At the r2SCAN molecular dynamics level, one impact of a neutral 35 eV Ar atom on clean MgO(100) (incident along the normal, aimed at a point 0.1 Å from the middle of the widest gap between the top atoms, on a line that passes 1.40 Å from O at the top and 1.45 Å from Mg at the top, slab at 0 K) (remark: not checked against measurements; the total energy wasn't well conserved; one trajectory, not a mean) shows a reflected Ar kinetic energy of 7.28 eV and an E_f/Ei of the scattered Ar of 20.8 %.